Calculated properties

- α-cristobalite SiO2(101) with a single-silanol density of 4.9 nm⁻², band of the O-H stretch of weakly hydrogen-bonded OH bonded to Si (the higher in wavenumber of 2 such; 3 modes per cell) at the reacting site before the step O-HfCl3* + Me2NNH2 → O-HfCl2(NHNMe2)* + HCl (earlier: HfCl4 binds at O-H and loses Cl as HCl), 1.6 nm² supercell: DFT (PBEsol) (remark: not checked against measurements; rough, from few k-points) infrared intensity (per cell, summed over both in-plane directions) 1100 km/mol